Simulation summary

Bi2Al2Pt4ZrHf3 (C2, No. 5) | vdW-DF (remark: doubtful: it includes the strain energy of another functional's geometry) | E_mix (ref. Zr2Pt2AlBi and Hf2Pt2AlBi, both I-42d): -0.441 meV/atom